{"compound": "Zn2Mg3Sr4", "space_group": "C2/m", "method": "r2SCAN", "remark": "metallic, and in good metals electrons carry most of the heat", "ratio of bulk to shear moduli (K/G)": 1.74, "compressional wave velocity [km s⁻¹]": 3.49, "transverse sound velocity [km s⁻¹]": 1.99, "average elastic wave velocity vm [km s⁻¹]": 2.21, "TD [K]": 205, "minimal lattice thermal conductivity (k_min) [W/(m K)]": 0.40}
{"compound": "LaSc3", "space_group": "P-6m2", "method": "r2SCAN", "elastic shear modulus [GPa]": 21.0, "Young's modulus E [GPa]": 54.4, "Poisson's ratio": 0.29, "crystallographic density Dx [g/cm³]": 4.09, "bulk modulus −V(∂P/∂V) [GPa]": 44.2, "universal elastic anisotropy index": 0.11}
{"compound": "Ag2TlSbCl6", "space_group": "R-3", "method": "r2SCAN+rVV10", "electron effective mass [m_0]": 0.84}
{"compound": "V2CrRbO7", "space_group": "P2/c", "method": "r2SCAN+U", "magnitude of the Cr quadrupole coupling constant [MHz]": 10.4, "highest-frequency Cr NQR line [MHz]": 5.91, "Vzz(V) [×10²¹ V/m²]": -3.96, "vanadium electric field gradient (EFG) asymmetry parameter": 0.33, "magnitude of the V quadrupole coupling constant [MHz]": 4.98, "highest-frequency V NQR line [MHz]": 1.05}
{"compound": "C14H16N2O2S4", "space_group": "P21/c", "method": "r2SCAN+rVV10", "average Bader charge of C [e]": 0.19, "average Bader charge of H [e]": 0.12, "average Bader charge of O [e]": -1.19, "average Bader charge of N [e]": -1.33, "average Bader charge of S [e]": 0.10}
{"compound": "Au5Mg3", "space_group": "P4/mmm", "method": "r2SCAN", "V/N [A^3/atom]": 17.5}
{"compound": "InCo2MnN", "space_group": "P4/mmm", "method": "r2SCAN", "remark": "metallic, and in good metals electrons carry most of the heat", "ratio of bulk to shear moduli (K/G)": 2.12, "compressional wave velocity [km s⁻¹]": 5.85, "transverse sound velocity [km s⁻¹]": 3.15, "average elastic wave velocity vm [km s⁻¹]": 3.52, "TD [K]": 460, "minimal lattice thermal conductivity (k_min) [W/(m K)]": 1.3}
{"compound": "Y6As3TeSe2", "space_group": "C2/m", "method": "r2SCAN+rVV10", "ΔEf [eV per atom]": -1.92}
{"compound": "cubic Rb2GeF6", "space_group": "Fm-3m", "method": "r2SCAN", "average Bader charge of Rb [e]": 0.93, "average Bader charge of Ge [e]": 2.77, "average Bader charge of F [e]": -0.77}
{"compound": "Ag2RbPS4", "space_group": "I-42m", "method": "r2SCAN+rVV10", "effective mass of holes in the a–b plane [m_0]": 0.59, "hole eff. mass (c direction) [m_0]": 0.64}
{"compound": "PtNi3Se8", "space_group": "R-3m", "method": "r2SCAN+rVV10", "per-atom electron population of the occupied Ni(3d) states": 8.6, "barycentre of the filled part of the Ni 3d band referenced to the Fermi energy [eV]": -2.94, "per-atom electron population of the occupied Pt(5d) states": 8.4, "barycentre of the filled part of the Pt 5d band referenced to the Fermi energy [eV]": -4.44, "per-atom electron population of the occupied Se(4p) states": 4.3, "barycentre of the filled part of the Se 4p band referenced to the Fermi energy [eV]": -3.61}
{"compound": "C15H22O", "space_group": "P21", "method": "r2SCAN+rVV10", "elastic stiffness C44 [GPa]": 5.1, "elastic stiffness C55 [GPa]": 3.5, "elastic stiffness C66 [GPa]": 5.4, "elastic stiffness C15 [GPa]": 1.0, "elastic stiffness C25 [GPa]": -0.6, "elastic stiffness C35 [GPa]": -2.2}